First-principles data

Formula & Symmetry & Method & Remark & Result \\
\hline
RhCoMnHf & F-43m, No. 216 & DFT (r2SCAN) & - & mass per unit volume 11.02 g/cm3; avg. NN distance rNN 2.685 Å; a 6.200 Å; ⟨d⟩ from the Co site to its 8 NNs 2.685 Å \\
SnPbSr2O6 & P2_1/c, No. 14 & hybrid DFT (HSE06) & without LO-TO splitting & highest-frequency Γ mode without LO–TO splitting 697 cm^-1 \\